Computed values

PBEsol gives neutral interstitial C in NiCoFeMn in I-4m2 (32-atom supercell, elemental reference states) a formation energy of 0.3 eV.